Simulation summary

Compound & Space group & System & Theory & Remark & Electron affinity [eV] \\
\hline
(010) Ge2STe surface & Cm & thickness t = 8.0 Å & DFT (LDA) & - & 4.22 \\
Pb2SeSO6 & - & sheet & DFT-PBEsol & doubtful & 2.28 \\